{"formula": "gaseous ReMe3", "case": "name: trimethylrhenium", "xc": "ωB97X-D3(BJ)", "Hirshfeld partial charge on rhenium [e]": 0.27, "Hirshfeld fragment charge per coordinated methyl group [e]": -0.08, "Hirshfeld spin population on the Re atom": 1.80, "Hirshfeld spin population per CH3 ligand": 0.07}
{"formula": "gaseous ReO2Cl3", "case": "name: trichlorodioxorhenium", "xc": "ωB97X-D3(BJ)", "Hirshfeld partial charge on rhenium [e]": 0.76, "Hirshfeld partial charge on each oxygen atom [e]": -0.19, "algebraically smallest Hirshfeld charge of an individual chlorine atom [e]": -0.15, "highest Hirshfeld charge on any Cl atom [e]": -0.12}
{"formula": "gaseous ReO(OH)⁻", "case": "doublet, anion of: hydroxooxorhenium", "xc": "ωB97X-D3(BJ)", "Hirshfeld partial charge on rhenium [e]": -0.29, "Hirshfeld partial charge on the terminal oxygen bound to the central rhenium [e]": -0.44, "Hirshfeld charge on the OH ligand [e]": -0.27, "Hirshfeld spin population on the Re atom": 1.03, "Hirshfeld spin population on the terminal O atom bonded to the central Re": -0.03, "sum of Hirshfeld spin populations on O and H of the hydroxo ligand": 0.00}
{"formula": "gaseous ReOCl2⁻", "case": "singlet, anion of: dichlorooxorhenium", "xc": "ωB97X-D3(BJ)", "Hirshfeld partial charge on rhenium [e]": 0.01, "Hirshfeld partial charge on oxygen [e]": -0.34, "Hirshfeld partial charge on each chlorine atom [e]": -0.33}
{"formula": "gaseous ReO2F3", "case": "name: trifluorodioxorhenium", "xc": "ωB97X-D3(BJ)", "Hirshfeld partial charge on rhenium [e]": 0.99, "Hirshfeld partial charge on each oxygen atom [e]": -0.21, "algebraically smallest Hirshfeld charge of an individual fluorine atom [e]": -0.20, "highest Hirshfeld charge on any F atom [e]": -0.19}
{"formula": "gaseous ReO3(OH)⁺", "case": "doublet, cation of: hydroxotrioxorhenium", "xc": "ωB97X-D3(BJ)", "Hirshfeld partial charge on rhenium [e]": 1.14, "min. Hirshfeld charge, single terminal O on central Re [e]": -0.13, "maximum partial charge (Hirshfeld) of any monatomic O ligand on the central Re [e]": 0.00, "Hirshfeld charge on the OH ligand [e]": 0.09, "Hirshfeld spin population on the Re atom": -0.07, "minimum Hirshfeld spin population on a terminal O atom bonded to the central Re": 0.04}
{"formula": "gaseous ReF6", "case": "name: rhenium hexafluoride", "xc": "ωB97X-D3(BJ)", "Hirshfeld partial charge on rhenium [e]": 0.92, "algebraically smallest Hirshfeld charge of an individual fluorine atom [e]": -0.17, "highest Hirshfeld charge on any F atom [e]": -0.15, "Hirshfeld spin population on the Re atom": 0.72, "lowest Hirshfeld atomic spin density among the F atoms": 0.04, "maximum Hirshfeld atomic spin population for F": 0.07}
{"formula": "gaseous ReS2⁻", "case": "triplet, anion of: rhenium disulfide", "xc": "ωB97X-D3(BJ)", "Hirshfeld partial charge on rhenium [e]": -0.11, "Hirshfeld partial charge on each sulfur atom [e]": -0.44, "Hirshfeld spin population on the Re atom": 2.05, "Hirshfeld spin on each S": -0.03}
{"formula": "gaseous ReO3Br⁻", "case": "doublet, anion of: bromotrioxorhenium", "xc": "ωB97X-D3(BJ)", "Hirshfeld partial charge on rhenium [e]": 0.56, "algebraically smallest Hirshfeld charge of an individual oxygen atom [e]": -0.44, "highest Hirshfeld charge on any O atom [e]": -0.40, "Hirshfeld partial charge on bromine [e]": -0.30, "Hirshfeld spin population on the Re atom": 0.59, "lowest Hirshfeld atomic spin density among the O atoms": 0.00}
{"formula": "gaseous ReCl2⁻", "case": "quintet, anion of: rhenium dichloride", "xc": "ωB97X-D3(BJ)", "Hirshfeld partial charge on rhenium [e]": -0.21, "Hirshfeld partial charge on each chlorine atom [e]": -0.40, "Hirshfeld spin population on the Re atom": 3.69, "Hirshfeld spin on each Cl": 0.15}
{"formula": "gaseous ReO2Cl3⁺", "case": "doublet, cation of: trichlorodioxorhenium", "xc": "ωB97X-D3(BJ)", "Hirshfeld partial charge on rhenium [e]": 0.84, "Hirshfeld partial charge on each oxygen atom [e]": -0.11, "algebraically smallest Hirshfeld charge of an individual chlorine atom [e]": 0.07, "highest Hirshfeld charge on any Cl atom [e]": 0.16, "Hirshfeld spin population on the Re atom": 0.01, "Hirshfeld spin on each O": 0.00}
{"formula": "gaseous ReO3H", "case": "name: hydridotrioxorhenium", "xc": "ωB97X-D3(BJ)", "Hirshfeld partial charge on rhenium [e]": 0.84, "Hirshfeld partial charge on each oxygen atom [e]": -0.28, "Hirshfeld partial charge on hydrogen [e]": -0.01}
{"formula": "gaseous ReOBr⁺", "case": "quartet, cation of: bromooxorhenium", "xc": "ωB97X-D3(BJ)", "Hirshfeld partial charge on rhenium [e]": 0.94, "Hirshfeld partial charge on oxygen [e]": -0.11, "Hirshfeld partial charge on bromine [e]": 0.17, "Hirshfeld spin population on the Re atom": 2.81, "Hirshfeld spin population on the O atom": 0.03, "Hirshfeld spin population on the Br atom": 0.16}
{"formula": "gaseous ReO3H⁺", "case": "doublet, rearranged, cation of: hydridotrioxorhenium", "xc": "ωB97X-D3(BJ)", "Hirshfeld partial charge on rhenium [e]": 1.17, "algebraically smallest Hirshfeld charge of an individual oxygen atom [e]": -0.19, "highest Hirshfeld charge on any O atom [e]": -0.13, "Hirshfeld partial charge on hydrogen [e]": 0.28, "Hirshfeld spin population on the Re atom": 0.91, "lowest Hirshfeld atomic spin density among the O atoms": 0.02}
{"formula": "gaseous ReO2(NH2)⁺", "case": "doublet, cation of: amidodioxorhenium", "xc": "ωB97X-D3(BJ)", "Hirshfeld partial charge on rhenium [e]": 1.06, "Hirshfeld partial charge on each oxygen atom [e]": -0.15, "Hirshfeld charge of the amido ligand [e]": 0.25, "Hirshfeld spin population on the Re atom": 0.93, "Hirshfeld spin on each O": 0.03, "Hirshfeld spin population ρs(amido)": 0.01}
{"formula": "gaseous Re(NH2)⁻", "case": "sextet, anion of: amidorhenium", "xc": "ωB97X-D3(BJ)", "remark": "a structure keeps a stray imaginary mode", "Hirshfeld partial charge on rhenium [e]": -0.65, "Hirshfeld charge of the amido ligand [e]": -0.35, "Hirshfeld spin population on the Re atom": 4.81, "Hirshfeld spin population ρs(amido)": 0.19}